First-principles data

Al2AsGa2Sb3 (space group R3m, rhombohedral), biaxial ε∥ = -0.5%, (11-20) plane; HSE06 (remark: doubtful: it includes the strain energy of another functional's geometry); energy relative to the unstrained cell: -1.725 meV/atom
AlAs2Ga3Sb2 (space group Pmm2, orthorhombic), biaxial ε∥ = +1%, (100) plane; r²SCAN; energy relative to the unstrained cell: 2.051 meV/atom; mean in-plane stress, positive in tension: 1.322 GPa
NaLuS2 (space group R-3m), +1.5% uniaxial strain along [1-100]; PBEsol; energy relative to the unstrained cell: 1.427 meV/atom; uniaxial stress, positive in tension: 1.523 GPa
AlGa4N5 (space group R3m, rhombohedral), [1-100], [0001] shear strain component = +2.25%; GFN1-xTB (tight binding); energy relative to the unstrained cell: 0.963 meV/atom; shear stress: 1.070 GPa
Ge3O8Si (space group C2/m, monoclinic), -0.8% [100] uniaxial strain; PBEsol+D3; energy relative to the unstrained cell: 0.265 meV/atom; uniaxial stress, positive in tension: -1.176 GPa
AlInN5Sc3 (space group Cm, monoclinic), +3.6% biaxial (100) strain at constant perpendicular cell length; SevenNet-l3i5+D3(BJ) (machine-learned potential); energy relative to the unstrained cell: 40.51 meV/atom; mean in-plane stress, positive in tension: 15.14 GPa
Ga3AlSb4 (space group Amm2), -1% uniaxial strain along [010]; PBE; energy relative to the unstrained cell: 0.643 meV/atom; uniaxial stress, positive in tension: -0.679 GPa
Co2Fe4Mn (space group Fmm2, orthorhombic), +1.6% biaxial (001) strain at constant perpendicular cell length; MEAM (force field); energy relative to the unstrained cell: 7.452 meV/atom; mean in-plane stress, positive in tension: 6.157 GPa
Cd4Hg2SeS5 (space group P3m1), +1.5% biaxial strain in the (11-20) plane; PBEsol; energy relative to the unstrained cell: 3.089 meV/atom; mean in-plane stress, positive in tension: 1.300 GPa
GeSi (space group P-6m2, hexagonal), +1.6% biaxial (0001) strain at constant perpendicular cell length; r²SCAN; energy relative to the unstrained cell: 7.343 meV/atom; mean in-plane stress, positive in tension: 3.323 GPa
BaO6SrTi2 (space group R3m, rhombohedral), biaxial ε∥ = +2%, (0001) plane; PET-OMat-S+D3(BJ) (machine-learned potential); energy relative to the unstrained cell: 9.707 meV/atom; mean in-plane stress, positive in tension: 5.858 GPa
CdS5SeZn5 (space group P3m1, trigonal), biaxial ε∥ = +1.6%, (10-10) plane; Stillinger-Weber (force field); energy relative to the unstrained cell: 4.337 meV/atom; mean in-plane stress, positive in tension: 1.994 GPa
Cd4SSeTe2 (space group Pm, monoclinic), biaxial ε∥ = +3%, (001) plane; PET-OMat-S (machine-learned potential); energy relative to the unstrained cell: 10.91 meV/atom; mean in-plane stress, positive in tension: 1.798 GPa
cubic O3SrTi, -3% biaxial (111) strain at constant perpendicular cell length; rigid-ion Morse (force field); energy relative to the unstrained cell: 31.21 meV/atom; mean in-plane stress, positive in tension: -14.87 GPa
MgO8Zn7 (space group C2/m, monoclinic), biaxial ε∥ = +0.5%, (001) plane; PET-OMAD-S (machine-learned potential); energy relative to the unstrained cell: 0.380 meV/atom; mean in-plane stress, positive in tension: 1.263 GPa
LaO8ScTa2 (space group Cm, monoclinic), biaxial ε∥ = +1.5%, (001) plane; PBEsol; energy relative to the unstrained cell: 4.377 meV/atom; mean in-plane stress, positive in tension: 3.467 GPa
BaCu2O5Y (space group P4/mmm, tetragonal), biaxial ε∥ = -2.25%, (001) plane; r²SCAN (remark: doubtful); energy relative to the unstrained cell: 15.06 meV/atom
Fe4HfSc (space group F-43m, cubic), biaxial ε∥ = -1.5%, (110) plane; PBEsol (remark: doubtful); energy relative to the unstrained cell: 6.177 meV/atom
MgO4SiZn (space group Imma, orthorhombic), +1.2% [001] uniaxial strain; PBEsol; energy relative to the unstrained cell: 0.852 meV/atom; uniaxial stress, positive in tension: 2.546 GPa
In3GaSe4 (space group I422), +2.4% biaxial strain in the (110) plane, other dimensions held; PBEsol; energy relative to the unstrained cell: 6.618 meV/atom; mean in-plane stress, positive in tension: 1.708 GPa
CsF6RbZr (space group P-3m1, trigonal), -0.75% [1-100] uniaxial strain; PBEsol; energy relative to the unstrained cell: 0.175 meV/atom; uniaxial stress, positive in tension: -0.229 GPa
SnGe4SiN8 (space group Pm), -1.6% uniaxial strain along [100]; PBEsol; energy relative to the unstrained cell: 1.630 meV/atom; uniaxial stress, positive in tension: -2.453 GPa
BiS3Sb3Te3 (space group R3m, rhombohedral), -2% [100] uniaxial strain; PBE+D3(BJ); energy relative to the unstrained cell: 1.915 meV/atom; uniaxial stress, positive in tension: -1.116 GPa
GeSe, sheet, +3% biaxial strain in its plane; PBEsol; energy relative to the unstrained cell: 13.01 meV/atom; mean in-plane stress, positive in tension: 1.705 N/m
In3Al3AsSb5 (space group Pmm2), -1% biaxial strain in the (001) plane; MACE-MPA-0+D3(BJ) (machine-learned potential); energy relative to the unstrained cell: 1.083 meV/atom; mean in-plane stress, positive in tension: -0.573 GPa
Mo2S2SeTe (space group P3m1, trigonal), biaxial ε∥ = -1%, (0001) plane; rev-vdW-DF2; energy relative to the unstrained cell: 2.918 meV/atom; mean in-plane stress, positive in tension: -2.268 GPa
CrN2W (space group P-3m1, trigonal), +2% [0001] uniaxial strain; SevenNet-l3i5 (machine-learned potential); energy relative to the unstrained cell: 11.38 meV/atom; uniaxial stress, positive in tension: 20.42 GPa
As, ultrathin sheet, biaxially strained in plane by +1%; PET-OMAD-S (machine-learned potential); energy relative to the unstrained cell: 1.387 meV/atom; mean in-plane stress, positive in tension: 0.549 N/m
BaPb (space group Cmcm, orthorhombic), biaxial ε∥ = -1.6%, (001) plane; PBEsol; energy relative to the unstrained cell: 3.736 meV/atom; mean in-plane stress, positive in tension: -0.956 GPa
half-Heusler PtSbY, +2% biaxial (001) strain at constant perpendicular cell length; PBEsol; energy relative to the unstrained cell: 13.94 meV/atom; mean in-plane stress, positive in tension: 4.513 GPa
BaCaCl2F2 (space group P4mm, tetragonal), -0.8% [001] uniaxial strain; SevenNet-0 (machine-learned potential); energy relative to the unstrained cell: 0.159 meV/atom; uniaxial stress, positive in tension: -0.303 GPa
tetradymite-type Sb2SeTe2 (space group R-3m), +1.5% uniaxial strain along [11-20]; PET-MAD-S 1.6+D3(BJ) (machine-learned potential); energy relative to the unstrained cell: 1.044 meV/atom; uniaxial stress, positive in tension: 0.727 GPa